Computed values

According to DFT (r2SCAN), Al2ScN3 [Cmc2_1] has a hydrostatic piezoelectric coefficient of 5.6 pC/N, a least principal strain coefficient in a field along the polar axis of -7.5 pC/N, a largest piezoelectric shear coefficient of 21.5 pC/N and a largest coupling of a shear thickness vibration of 21.8 %.
According to DFT (r2SCAN), MoBa2O5 [I4cm] has a hydrostatic piezoelectric coefficient of 36.3 pC/N, a least principal strain coefficient in a field along the polar axis of 7.8 pC/N, a largest piezoelectric shear coefficient of 52.4 pC/N and a largest coupling of a shear thickness vibration of 20.8 %.
According to DFT (r2SCAN), SmN [P6_3mc] has a hydrostatic piezoelectric coefficient of 13.1 pC/N, a least principal strain coefficient in a field along the polar axis of -23.5 pC/N, a largest piezoelectric shear coefficient of 64.5 pC/N and a largest coupling of a shear thickness vibration of 37.3 %.
According to DFT (r2SCAN), rhombohedral TiBaO3 [R3m] has a hydrostatic piezoelectric coefficient of 23.5 pC/N, a least principal strain coefficient in a field along the polar axis of 5.3 pC/N, a largest piezoelectric shear coefficient of 329.9 pC/N and a largest coupling of a shear thickness vibration of 78.5 %.
At the DFT (r2SCAN) level, BeMgGeSiN4 [Pc] shows a hydrostatic piezoelectric coefficient of 1.1 pC/N, a largest piezoelectric shear coefficient of 5.1 pC/N and a largest coupling of a shear thickness vibration of 4.3 %.
At the DFT (r2SCAN) level, KNa2PO4 [Pna21] shows a hydrostatic piezoelectric coefficient of 1.9 pC/N, a least principal strain coefficient in a field along the polar axis of -6.0 pC/N, a largest piezoelectric shear coefficient of 42.4 pC/N and a largest coupling of a shear thickness vibration of 17.6 %.
According to DFT (r2SCAN), SiO2 [Pna2_1] has a hydrostatic piezoelectric coefficient of 2.2 pC/N, a least principal strain coefficient in a field along the polar axis of -1.6 pC/N, a largest piezoelectric shear coefficient of 3.9 pC/N and a largest coupling of a shear thickness vibration of 2.0 %.
At the DFT (r2SCAN) level, NaLiZnTe2 [P3m1] shows a hydrostatic piezoelectric coefficient of 4.3 pC/N, a least principal strain coefficient in a field along the polar axis of -1.4 pC/N, a largest piezoelectric shear coefficient of 24.0 pC/N and a largest coupling of a shear thickness vibration of 5.7 %.
According to DFT (r2SCAN), wurtzite LaN has a hydrostatic piezoelectric coefficient of 24.1 pC/N, a least principal strain coefficient in a field along the polar axis of -29.4 pC/N, a largest piezoelectric shear coefficient of 86.9 pC/N and a largest coupling of a shear thickness vibration of 31.8 %.
At the DFT (r2SCAN) level, AlZnKS3 [Cc] shows a hydrostatic piezoelectric coefficient of 0.6 pC/N, a largest piezoelectric shear coefficient of 13.4 pC/N, a largest coupling of a shear thickness vibration of 3.2 % and a sensing figure of a clamped film of 4.3 GV/m.
According to DFT (r2SCAN), TiMgAs2O6 [P3m1] has a hydrostatic piezoelectric coefficient of 5.8 pC/N, a least principal strain coefficient in a field along the polar axis of 0.9 pC/N, a largest piezoelectric shear coefficient of 10.7 pC/N and a largest coupling of a shear thickness vibration of 1.7 %.
At the DFT (r2SCAN) level, beta-NaFeO2-type MgSiN2 shows a hydrostatic piezoelectric coefficient of 0.6 pC/N, a least principal strain coefficient in a field along the polar axis of -4.0 pC/N, a largest piezoelectric shear coefficient of 8.1 pC/N, a largest coupling of a shear thickness vibration of 8.9 % and a sensing figure of a clamped film of 14.5 GV/m.